formula, space group, case, theory, remark, result
monoclinic double perovskite NbYSr2O6, -, "(10-1) surface, O-terminated, with O and O beneath", DFT (r2SCAN), -, surface formation energy 1.18 J/m2
SrAs2O6, P-31m, W on As's site, r2SCAN with HSE06 band edges, further charges may be stable, unpaired-spin count for q = +1 0.00; unpaired-spin count for q = 0 1
Ir4Ge5, No. 116, "(001) surface, terminated by half a plane of IrGe2, with Ir beneath", DFT (r2SCAN), -, surface formation energy 1.74 J/m2
SnZnF6, No. 148, Sn antisite on the Zn site, r2SCAN with HSE06 band edges, further charges may be stable, (+2/0) level relative to the valence band maximum 4.17 eV; (+2/0) level's depth below the conduction band minimum 2.19 eV